We ran DFT (PBEsol) on VPd2Au2 (I4/mmm) and found that its bulk modulus B_0 is 193 GPa.
When TiW2Mn (P4/nmm) is calculated with DFT (PBEsol), the bulk modulus B_0 is 259 GPa.
When TiMoW4PtAl (Pm) is calculated with r2SCAN meta-GGA, the bulk modulus B_0 is 259 GPa.
We ran r2SCAN meta-GGA on Y2SiS (I4_1/amd) and found that its bulk modulus B_0 is 78 GPa.
We ran DFT (PBEsol) on powellite (calcium molybdate) and found that its bulk modulus B_0 is 82 GPa. Experimentally, it has a bulk modulus of 81.92 GPa (293 K, adiabatic, Hill average from single-crystal elastic constants).
When Li2ZnSiSe2Te2 (C2) is calculated with DFT (PBEsol), the bulk modulus B_0 is 36 GPa.
We ran MACE-MPA-0 (machine-learned potential) on Y2IrGa3 (P63/mmc) and found that its bulk modulus B_0 is 105 GPa.
We ran r2SCAN meta-GGA on Be3Mn4Si3O12Se (P-43n) (remark: not the ground state) and found that its bulk modulus B_0 is 124 GPa.